Computed values

Task: estimate the RPBE result for FeCo5Al4 (110) (space group P4/mmm, #123).
Answer: non-dissociative N2 adsorption energy with the RPBE functional -0.52 eV

Task: estimate the DFT (r2SCAN) result for MgGaH5 (011) (space group Pnma, #62) (remark: about 0.5 eV less on a face of like energy).
Answer: CBM depth below vacuum (semi-local functional) 2.95 eV and semilocal IP 7.24 eV

Q: What does r2SCAN+rVV10 give for TlTaSe3 (space group Pnma)?
A: The modulus of rigidity is 17 GPa and the E is 44 GPa.

Task: estimate the DFT (r2SCAN) result for Ta3Ga2N (111) (space group P4132, #213).
Answer: surface formation energy 1.99 J/m²

Q: What does DFT (r2SCAN) give for Zr15ReO32 (space group P1, #1)?
A: The D_calc is 6.06 g/cc, the formation energy ΔEcp relative to the most competing phases is 30 meV/atom and the atomization energy per atom is 7.41 eV/atom.

Q: What does r2SCAN+rVV10 give for BaZnBiSb (space group I4/mmm, #139)?
A: The D_calc is 7.20 g/cc, the formation energy ΔEcp relative to the most competing phases is 1 meV/atom, the atomization energy per atom is 3.03 eV/atom and the electronic DOS g(EF) is 0.14 per eV per atom.

Task: estimate the r2SCAN+U result for Ti6Nb17WO36 (space group P1).
Answer: K0 165 GPa

Q: What does r2SCAN+rVV10 give for ordered MgTe0.75S0.25 (space group I-42m, #121)?
A: The mean atomic volume is 30.3 Å3/atom.

Task: estimate the DFT (r2SCAN) result for Sn11MoO24 (space group Pmmm).
Answer: E_f -1.87 eV/atom

Task: estimate the DFT (r2SCAN) result for NdZnIn (space group P63/mmc).
Answer: D_calc 7.34 g/cc, formation energy ΔEcp relative to the most competing phases -18 meV/atom and electronic DOS g(EF) 0.47 per eV per atom

Q: What does DFT (r2SCAN) give for Ca2LaTaO6 (space group Pc, #7)?
A: The modulus of rigidity is 67 GPa and the E is 174 GPa.

Q: What does hybrid DFT (HSE06) give for Bi16O25 (space group I-42m) (remark: the magnetic order is undecided)?
A: The magnetic moment is 0.05 μB/atom.

Q: What does r2SCANh give for Ba2Sn3O8 (space group C2/m, #12)?
A: The computed direct gap Eg^dir is 4.27 eV, the computed band gap in the presence of spin-orbit coupling is 3.73 eV, the D_calc is 6.03 g/cc and the formation energy ΔEcp relative to the most competing phases is 52 meV/atom.

Task: estimate the DFT (r2SCAN) result for hexagonal MnNiGa.
Answer: lowest antisite pair formation energy 1.14 eV

Task: estimate the PBE0 result for MgTi8Sn7F48 (space group Fm-3m, #225).
Answer: E_f -3.17 eV/atom

Q: What does DFT (r2SCAN) give for La2CrO6 (20-1) (space group C2/c, #15) (no spin)?
A: The surface formation energy is 0.61 J/m².

Task: estimate the r2SCAN+rVV10 result for Ga3BN4 (010) (space group Cm, #8).
Answer: ionization potential 5.67 eV

Task: estimate the r2SCAN's harmonic phonons, and in part a learned potential's expansion of a structure that it relaxed and DFT didn't result for MgSnP2 (space group I-42d).
Answer: ΔEg(ZPR) with r²SCAN phonons -107 meV, ΔEg(300 K) vs. the clamped-nuclei gap (r²SCAN phonons) -220 meV and temperature derivative of the energy gap at T ≈ 300 K, with r²SCAN phonons -0.566 meV/K

Task: estimate the DFT (r2SCAN) result for AgGe2As3 (space group Cc, #9).
Answer: E_f 0.02 eV/atom

Task: estimate the DFT (r2SCAN) result for CaTiO3 (space group R-3).
Answer: modulus of rigidity 66 GPa and E 173 GPa
Experimentally, CaTiO3 (perovskite, Pnma) has a shear modulus of 104 GPa.

Q: What does DFT (r2SCAN) give for niccolite (nickel monoarsenide)?
A: The modulus of rigidity is 58 GPa and the E is 153 GPa.

Task: estimate the DFT (r2SCAN) result for CsPd2F5 (space group Imma, #74).
Answer: computed energy band gap 0.94 eV

Task: estimate the hybrid DFT (HSE06) result for PbCu2SiS4 (space group P3221, #154).
Answer: computed energy band gap 2.31 eV
In experiments on PbCu2SiS4 (α, trigonal), the band gap is 1.69 eV.

Q: What does DFT (r2SCAN) give for Mn2FeSn (space group Imm2, #44)?
A: The E_f is 0.01 eV/atom.